Calculated properties

Compound; Symmetry; Case; Theory; Remark; Result; measured
HfNa2SeO6; R-3, rhombohedral; cell parameters taken from Na2HfTeO6; r2SCAN meta-GGA; -; lowest Γ-point phonon frequency excluding acoustic modes (imaginary reported as negative) 57.00 cm-1; -
SrCuGe; P63/mmc; -; r2SCAN meta-GGA; -; lowest Γ-point phonon frequency excluding acoustic modes (imaginary reported as negative) 69.13 cm-1; -
ZnInF3; Pm-3m, cubic; -; DFT-LDA; -; E_f -2.2 eV/atom; -
Hg3SSe2; P3m1, trigonal; -; MACE-MPA-0 (machine-learned potential); -; volume 30 A^3/atom; -
ZnCuRhMg; Pmmm, orthorhombic; -; MACE-MPA-0 (machine-learned potential); -; "Hill shear modulus 47.06 GPa; Young's modulus (Voigt–Reuss–Hill average) 124.4 GPa; Voigt-Reuss-Hill Poisson ratio ν_VRH 0.322; longitudinal wave velocity of the polycrystalline aggregate 4.904 km s⁻¹; transverse wave speed c_T in a polycrystalline solid 2.513 km s⁻¹; elastic Debye temperature θ_D 345.5 K"; -
ZnCuTiMg; F-43m, cubic; +3% biaxial strain parallel to (110), zero out-of-plane strain; HSE06 hybrid DFT; -; calculated bandgap energy 0.0 eV; -
ordered AlP0.75Sb0.25; Amm2, orthorhombic; ε_[100] = -1.2%, uniaxial; DFT (PBEsol); without LO-TO splitting; maximum zone-center phonon frequency (no LO-TO splitting) 429 cm-1; -
cubic BaCl2; Fm-3m; -; DFT (PBEsol); -; maximum phonon frequency at Γ (simulation cell) 190.2 cm-1; -
Zr4C3P; Pm-3m; -; r2SCAN meta-GGA; -; calculated bandgap energy 0.0 eV; -
TiSiC2; P-4m2, tetragonal; ε_[110] = -1.5%, uniaxial; r2SCAN meta-GGA; -; "energy relative to the unstrained structure 0.862 meV/atom; uniaxial stress (tension positive) -1.490 GPa"; -
Ga2HgS2Se2; C2, monoclinic; 3 GPa; GLLB-SC; -; calculated lowest direct bandgap 2.337 eV; -
TiNi2In; Fm-3m; -; HSE06 hybrid DFT; -; lowest Γ-point phonon frequency excluding acoustic modes (imaginary reported as negative) 103.9 cm-1; -
Cd4Sr; I4/mmm, tetragonal; cell parameters taken from SrIn4; DFT (PBEsol); without LO-TO splitting; maximum zone-center phonon frequency (no LO-TO splitting) 128 cm-1; -
Mg2Zn3O5; I4/mmm; -; HSE06 hybrid DFT; -; calculated bandgap energy 3.4 eV; Zn0.6Mg0.4O (alloy, wurtzite, P63mc): optical gap 4.35 eV (film, 298 K, direct-gap plot, excitonic edge, barrier layer, optical transmittance)
LaGa4; I4/mmm; -; r2SCAN+D3(BJ); -; E_f -0.6 eV/atom; -
Ni2Co2Cu; C2/m, monoclinic; -; DFT (PBEsol); -; volume 11 A^3/atom; -